According to r²SCAN, Ba5(BO3)3Cl (C2221) has a volume of 17.2 Å³ per atom.
According to r²SCAN, hexagonal Cu2Mo3TeS4 (P6/mmm, no. 191) has a volume of 23.7 Å³ per atom.